We ran r2SCAN+rVV10 on a surface Ge atom (bonded to 3 Ge, and to O of the adsorbate; 2.8 Å below the adsorbate-free surface's top heavy atom) beside reacted O3 (split into O (on Ge) and O2 (on Ge)) on Ge(100)-(2×1) with one OH and one H coadsorbed on each dimer in a non-alternating arrangement along the row (surface concentration Γ = 0.78 nm⁻²) (remark: other products may be lower) and found that its shortest bond length Ge-Ge is 2.45 Å, its longest bond length Ge-Ge is 2.52 Å and its bond length Ge-O (to the adsorbate) is 1.80 Å.